crystal  case  method  remark  oxygen K-edge photoabsorption cross section at peak 1 of 4 [Mb]  X-ray absorption cross-section σ at the 2nd of 4 O K-edge peaks [Mb]  O K-edge XAS peak height (absolute cross section, 3rd of 4 peaks) [Mb]  σ_peak (O K-edge, peak 4 of 4) [Mb]
indium gallium oxide (amorphous, 1 In per 2 Ga)  O atom (neighbours Ga at 1.94 Å (which has 5 O), In at 2.20 Å (6 O), In at 2.22 Å (5 O), In at 2.46 Å (5 O); 1.55 Å from the defect) at an O vacancy (charge 0; the missing O was bonded to 2 In and 1 Ga; nearest metals Ga at 1.6 Å, In at 1.7 Å, In at 2.7 Å, In at 2.9 Å and Ga at 3.4 Å), 1 eV line broadening, absolute energy scale set by the measured peak of ZnO  LAK with a full core hole on r2SCAN geometries  not checked against measurements; a learned potential made the glass  0.63  0.79  0.62  0.47